PBEsol gives tetragonal Cu2Ni2RhTi in #115 ((2,2) superlattice) a volume of 12.0 Å³ per atom.
As measured, GeSSe (β) has a density of 3.6 g/cm³ (after shock compression). r2SCAN+D3(BJ) predicts that orthorhombic GeSSe in #59 ((4,4) superlattice) has a density of 4.273 g/cm³, a mean distance to the nearest neighbour of 2.307 Å, a lattice constant a of 3.574 Å, a lattice constant b of 3.575 Å, a lattice constant c of 22.34 Å and a mean distance from S to its 2 nearest neighbours of 2.257 Å.
MACE-MPA-0 (machine-learned potential) gives Rh2BiSbS2 in P21 (2 + 2 superlattice) a volume of 19.4 Å³ per atom.
LDA gives monoclinic BiGaS in #12 (remark: doubtful: the gap is so narrow that the bands may be crossed or inverted) a calculated band gap of 0.11 eV.